| Compound | Space group | System | Theory | Remark | Result |
|---|---|---|---|---|---|
| monoclinic hafnium oxide | P2_1/c, no. 14 | point defect C(i), N↑ − N↓ equivalent to 0 μB at q = 0 and 1 μB at q = -1, higher-lying local minimum at q = 0 | HISS | a lower electronic state was found; one charge is never the lowest (negative U); such barriers missed their lab check, and real ones can be far lower | classical e⁻ capture barrier (CCD curve crossing, q_initial = 0) 0.10 eV; ΔE_b for e⁻ capture (Marcus), initial charge state 0 0.07 eV |
| beta-silicon nitride | - | point defect C(N), N site, CN = 3 (Si), d_avg = 1.73 Å, M = 0 μB (q = +1), 1 μB (q = 0) | HISS | one vibration describes it poorly; such barriers missed their lab check, and real ones can be far lower | classical e⁻ capture barrier (CCD curve crossing, q_initial = +1) 0.56 eV; classical hole-capture energy barrier from the crossing of the configuration-coordinate curves, initial charge 0 0.00 eV |